[PET-MAD-S 1.6 (machine-learned potential)] LiAg2InCl6 (R3): lowest optical phonon at the zone centre (negative if imaginary) = 34.98 cm⁻¹